When Fm-3m TaC(100) on P42/ncm AuBr(001) is calculated with r2SCAN+rVV10, the minimum atom–atom distance between film and substrate is 3.09 Å and the interface dipole Δ is -0.27 eV. When orthorhombic Ni2Si(001)/SiO2(001) (P4_12_12) is calculated with r2SCAN+rVV10, the minimum atom–atom distance between film and substrate is 1.65 Å.